First-principles data

We ran r²SCAN+rVV10 on CsLa2CuTeS3 (Cmcm, No. 63) and found that its electron density-of-states effective mass is 0.70 mₑ, its Nc at 300 K is 1.5e+19 cm⁻³, its E_CB2 − E_CB1 is 0.02 eV, its hole effective mass mh* is 3.4 mₑ, its mdh* is 5.6 mₑ and its effective valence band density of states (300 K) is 3.4e+20 cm⁻³. When Sr2ZnIn3 (Pmm2, No. 25) is calculated with DFT-r2SCAN, the nearest-neighbour bond length d(Zn–In) is 2.73 Å, the dNN(In–In) is 2.89 Å, the nearest-neighbour bond length d(Sr–In) is 3.41 Å and the nearest-neighbour bond length d(Sr–Zn) is 3.46 Å. We ran DFT-r2SCAN on La6Ge2Bi (Immm) and found that its dNN(Ge–Ge) is 2.58 Å, its nearest-neighbour bond length d(La–Ge) is 3.08 Å and its nearest-neighbour bond length d(La–Bi) is 3.43 Å. We ran DFT-HSE06 on C8H8N6O3 (P-1, No. 2) and found that its calculated VBM–CBM gap is 3.47 eV. We ran r²SCAN+U+rVV10 on Cs2ZnMnCl6 (Fm-3m, No. 225) and found that its electron density-of-states effective mass is 0.34 mₑ, its Nc at 300 K is 4.9e+18 cm⁻³, its E(next same-spin CB) − E(lowest CB) is 1.25 eV, its hole effective mass mh* is 0.77 mₑ, its mdh* is 1.7 mₑ and its effective valence band density of states (300 K) is 5.4e+19 cm⁻³. When K2OsO2Br4 (I4/mmm, No. 139) is calculated with r²SCAN+rVV10, the volume per atom is 25.8 Å³/atom. When LiSc2RuO6 (P2_1/c, No. 14) is calculated with DFT-r2SCAN, the volume per atom is 10.3 Å³/atom. We ran DFT-r2SCAN on ScTa5Ru6 (Cmmm, No. 65) and found that its N(EF) is 0.81 per eV per atom. We ran r²SCAN+SOC on MnAg2Zn4 (Cmmm, No. 65) and found that its spin magnetisation is 0.41 T. When CsFe2PdCl8 (C2/m) is calculated with r²SCAN+U+rVV10, the magnetization M is 0.00 μB/atom. When MnAlCr4S8 (F-43m, No. 216) is calculated with DFT-r2SCAN (remark: metallic, and in good metals electrons carry most of the heat), the K/G is 2.22, the longitudinal elastic wave velocity (vl) is 6.27 km/s, the shear-wave speed cs is 3.32 km/s, the average elastic wave velocity vm is 3.71 km/s, the characteristic Debye temperature Θ is 421 K and the κ_min is 1.0 W/(m·K). We ran r²SCAN+rVV10 on C15H15FN2O3 (P-1) and found that its electron density-of-states effective mass is 6.8 mₑ, its Nc at 300 K is 4.4e+20 cm⁻³, its E_CB2 − E_CB1 is 0.13 eV, its hole effective mass mh* is 8.6 mₑ, its mdh* is 7.3 mₑ and its effective valence band density of states (300 K) is 5e+20 cm⁻³. When Ni8PdP2 (P-1) is calculated with DFT-r2SCAN, the ε″ (interband, 3 eV) is 11 and the ε″ (interband, 5 eV) is 7.2. We ran r²SCAN+rVV10 on Rb2PdSnBr6 (Fm-3m) and found that its principal EFG component Vzz at the Rb site is 0.02 ×10²¹ V/m², its principal EFG component Vzz at the Sn site is -1.92 ×10²¹ V/m², its Sn-site field-gradient asymmetry parameter is 0.00, its principal EFG component Vzz at the Br site is 36.2 ×10²¹ V/m², its Br-site field-gradient asymmetry parameter is 0.01 and its abs(CQ) for Br is 270 MHz. When KHg(SCN)3 (P2_1/m, No. 11) is calculated with DFT-r2SCAN, the dE_g/dP is -85.0 meV/GPa, the calculated volume deformation potential of the band gap aV is 1.06 eV, the calculated change in the smallest direct energy gap per unit volumetric strain is 0.91 eV and the bulk modulus of elasticity is 12.5 GPa. When CaFe(SO4)2 (C2/m, No. 12) is calculated with r²SCAN+U shifted to the HSE06 gap, the energy at which direct absorption first reaches 1 per micrometre is 4.32 eV, the calculated optical absorption onset relative to Eg is 0.27 eV, the energy at which direct absorption first reaches 10 per micrometre is 6.20 eV, the direct-transition absorption coefficient α(589 nm) is 0.00 per μm and the limiting efficiency of a 0.5-micrometre-thick solar cell based on the direct absorption spectrum is 0.0 %.